Compound  Symmetry  Case  Functional  Remark  Result
orthorhombic ordered W$_{0.5}$Mo$_{0.5}$SSe  Pmm2  fluorine on the sulfur site ($\mathrm{F_{S}}$) (next to 1 Mo and 2 W), site fraction 1/8  DFT (r2SCAN)  doubtful: it includes the strain energy of another functional's geometry  substitution energy E$_{sub}$ -0.4 eV
monoclinic AgGa$_{2}$Sc$_{8}$  C2/m  (110) surface plane, 13.3 Å thick layer  HSE12  -  N(E) within ~0.2 eV of E$_{F}$ 0.533 states/eV per atom
tetragonal AuPdTi  I4mm  (110) surface plane, 9.4 Å thick layer  MVS  -  work function 4.6 eV
orthorhombic AlGaS$_{2}$Se$_{2}$Zn  P222  -  DFT-PBEsol  -  modulus of rigidity (Hill average) 29.87 GPa; VRH-averaged elastic modulus E 75.29 GPa; alloy formation enthalpy from the P$\bar{4}$2m parent compounds ZnGa$_{2}$Se$_{2}$S$_{2}$ and ZnAl$_{2}$Se$_{2}$S$_{2}$ 1.613 meV per atom; Hill-averaged Poisson ratio 0.260; polycrystalline longitudinal sound velocity 4.689 km/s; transverse sound velocity v$_{t}$ of the polycrystalline aggregate 2.669 km/s